r²SCAN gives GaN (wurtzite), Be content 16.7% and Hf content 16.7% of cation sites (no applied stress, one SQS realization with cell contents Ga32Be8Hf8N48, uniformly poled (one domain)) (remark: not checked against measurements) an elastic constant C11 of 302 GPa, an elastic constant C12 of 131 GPa, an elastic constant C13 of 119 GPa, an elastic constant C33 of 283 GPa and an elastic constant C44 of 89 GPa.
r²SCAN gives an O atom (bonded to 2 In and 1 Ga; 3.47 Å from the defect) at an O vacancy holding one H (charge +1; as H on metal; the missing O was bonded to 2 In and 2 Ga; nearest metals Ga at 1.9 Å, Ga at 2.2 Å, In at 2.4 Å, In at 2.4 Å and Zn at 3.5 Å) in a-InGaZnO (In:Ga:Zn = 2:3:1) (remark: not checked against measurements; a learned potential made the glass; without the cell's charged background, about 0.2 eV higher per unit of positive charge; with the core hole its sign may differ) an initial-state O 1s binding-energy shift (relative to its element's mean in the defect-free film) of 0.22 eV and an initial-state O 1s binding-energy shift (relative to the same atom without the defect) of 0.19 eV.
ωB97M-V/C-PCM//B3LYP-D4 predicts that aqueous Si–Si hydrolysis of the silicon model cluster SiF3–Si(OH)3 (in neat water with 3 additional explicit waters, associative route) (remark: this method missed its lab check; the change with temperature is unreliable) has a log10 of the Eyring rate per bond in s⁻¹ (80 °C, in pure water) of -2.3 and a log10 of the Eyring rate per bond in s⁻¹ (160 °C, in pure water) of -1.2.
r2SCAN+rVV10 on rescaled rev-vdW-DF2 geometries predicts that H diffusion away from the bulk at the Si-terminated Mo3Si(110) surface (initial state: most stable site 2.15–4.3 Å deep, final state: most stable subsurface site down to 2.15 Å, moving atom: the most weakly adsorbed of 7 H per cell (10.3 nm⁻²), others remain adsorbed) (remark: not checked against measurements) has an overall barrier (without zero-point energy) of 0.35 eV.
HSE06 ΔSCF on r2SCAN+rVV10 geometries predicts that a Si atom (bonded to 4 O, and to N of the surface) of intact adsorbed Si(OEt)4 on clean β-Si3N4(0001) surface (adsorbate coverage of 0.67 per nm²) (remark: its lab check passed, but had no case like this; the surface is metastable, as it has a lower form; partly dissociated, with a bond stretched by over 18%) has a core-level Si 2p3/2 binding energy (from the vacuum level of the adsorbate-free surface, calibrated to one measured line) of 108.66 eV and a core-level Si 2p3/2 binding-energy shift (relative to the substrate's own line) of 1.85 eV.
LAK on r2SCAN geometries predicts that a Ga atom (bonded to 4 O; 3.53 Å from the defect) at interstitial H (charge +1; as a hydroxyl; nearest metals Ga at 2.2 Å, In at 2.6 Å, In at 2.6 Å, In at 2.7 Å and In at 2.7 Å) in non-crystalline In-Ga oxide of metal composition In:Ga = 3:1 (remark: such values missed their lab check; a learned potential made the glass; the sign means little, as η is near 1) has a quadrupole coupling C_Q of ⁷¹Ga of -8.8 MHz.
r2SCAN+rVV10 gives the band of the S-H stretch of weakly hydrogen-bonded SH2 bonded to Zn (the 2nd highest in wavenumber of 3 such; one mode per cell) at the reacting site before the step S-H* + SiMe3(NMe2) → S-SiMe3* + HNMe2 on zincblende ZnS(110) surface with one H2S adsorbed per surface Zn atom and 1/3 of the molecules dissociated to SH + H (1.2 nm² surface cell) a mean length of the stretching bonds of 1.364 Å, a Cartesian force constant between the bond's two atoms (along the bond) of 20.9 eV/Å² and a hydrogen-bond length from H to S of 2.41 Å.
r2SCAN+rVV10 gives the reaction Y-O-H* + SiCl4 → Y-O-SiCl3* + HCl (next cycle's ligand exchange; following O-H* + YCp3 → O-Y(C5H5)2* + CpH and then O-Y(C5H5)2* + H2O → O-Y(C5H5)(OH)* + CpH and then O-Y(C5H5)(OH)* + H2O → O-Y(OH)2* + CpH; the grafted Y is bonded to three O and one OH of the surface) on (101) face of α-cristobalite (SiO2) bearing 4.9 single silanols (≡Si–OH) per square nanometre (cell area 1.63 nm²) (remark: a surface group had already gained or lost an atom, unlike in the equation; the starting fragment isn't quite the equation's) a zero-point correction to the activation barrier (from the adsorbed state) of -0.05 eV, a zero-point correction to the transition-state energy (relative to the separated reactants) of 0.03 eV, a zero-point correction to the adsorption energy before reaction of 0.08 eV and a zero-point correction to the reaction energy (from the separated reactants to the separated products) of -0.07 eV.